Computed values

According to rev-vdW-DF2, the band of the symmetric C-H stretch of CH3 bonded to N (3 modes per cell) at the reacting site before the step O-H* + O-Hf(NEtMe)3* → (O)2Hf(NEtMe)2* + HNEtMe (earlier: Hf(NEtMe)4 binds at O-H and loses NEtMe as HNEtMe) on amorphous SiO2 with 4.1 OH per nm² (1.5 nm² cell) (remark: one small patch, and a learned potential made the glass) has a mean length of the stretching bonds of 1.109 Å.
At the GGA-PBEsol level, the band of the symmetric Si-H stretch of SiH2 bonded to C and Ge (one mode per cell) at the reacting site after the step SiH3CH3(g) → SiH2CH3* + H* (at neighbouring atoms of two dimers in one row (bare Ge and bare Ge)) on clean 2×1-reconstructed Si(001) surface (2.4 nm² supercell) (remark: the product may have lower forms) shows a mean length of the stretching bonds of 1.499 Å.